amorphous SiO2, reaction Si-O + H2S → Si-SH + H-O of one molecule with one Si-O bond, at one 1.64 Å bond picked for a low transition state, with the attacked Si bonded to 4 O, and the leaving O to 2 Si at an angle of 128° to the bond by PBE0-D3(BJ) on r2SCAN+rVV10 geometries (remark: barely checked against measurements; a learned potential made the glass; probably about 0.2 eV too low, to judge by coupled cluster on molecules) → saddle-point energy (isolated molecule + pristine glass taken as zero) 0.97 eV, barrier height from the molecule's lowest-energy configuration adjacent to the bond 1.38 eV
bare Ru(0001), reaction [CH3S]* + HfCp(NMe2)3 → NMe2* + [CH3S]Hf(C5H5)(NMe2)2 (HfCp(NMe2)3 = (cyclopentadienyl)tris(dimethylamido)hafnium) at a full inhibitor layer of methanethiol (bound by MeSH → CH3S* + ½ H2; 6.3 per nm²), less one molecule per cell,, 1.57 nm² cell by rev-vdW-DF2//r2SCAN+rVV10 (remark: not checked against measurements; an unconfirmed saddle) → ΔE_TS (vs. separated reactants) 1.77 eV, E_TS − E_IS, with the adsorbed state as initial state (IS) 2.37 eV
non-crystalline Al2O3 with 7.2 surface OH groups per square nanometer, reaction Ru(tmm)(CO)3 → Ru(tmm)(CO)2* + CO (Ru(tmm)(CO)3 = tricarbonyl(trimethylenemethane)ruthenium) at a full inhibitor layer of aniline (bound by aniline + OH* → C6H6N* + H2O; 4.5 per nm²), A = 1.11 nm² per cell by HSE06-D3(BJ)//r2SCAN+rVV10 (remark: not checked against measurements; a surface atom is drawn up, over an unknown barrier; from a constrained structure, not a true saddle; one patch of a glass that a learned potential made; the slab has a lower form) → ΔE_TS (vs. separated reactants) 6.29 eV, E_TS − E_IS, with the adsorbed state as initial state (IS) 6.79 eV, TS energy on the inhibited surface relative to that on the uninhibited surface, each at its best site 5.53 eV
clean W(110) surface, reaction Mo(CO)6 → Mo(CO)5* + CO* at a full inhibitor layer of aniline (bound by aniline → C6H6N* + ½ H2; 2.0 per nm²), less one molecule per cell,, A = 1.48 nm² per cell by optB88-vdW//r2SCAN+rVV10 (remark: not checked against measurements; from a constrained structure, not a true saddle; other bonds change too) → ΔE_TS (vs. separated reactants) -4.96 eV, TS energy on the inhibited surface relative to that on the uninhibited surface, each at its best site -0.46 eV
a-Si3N4 slab terminated by NH2 (4.3 nm⁻²) and NH (4.3 nm⁻²), reaction Mo(CO)6 → MoC6O6(NH2)* (in which the surface's Si-N bond parts, with what it took from the surface in brackets) at a full inhibitor layer of hexafluoroacetylacetone (enol) (bound by Hhfac + NH2* → C5HO2F6* + NH3; 1.7 per nm²), less one molecule per cell,, A = 1.16 nm² per cell by r2SCAN+rVV10 (remark: not checked against measurements; its edge-sharing tetrahedra may be unusually reactive; one patch of a glass that a learned potential made; the slab has a lower form) → ΔE_TS (vs. separated reactants) 0.76 eV, E_TS − E_IS, with the adsorbed state as initial state (IS) 1.49 eV, TS energy on the inhibited surface relative to that on the uninhibited surface, each at its best site -0.24 eV, reaction energy before product desorption, relative to the separated reactants -0.59 eV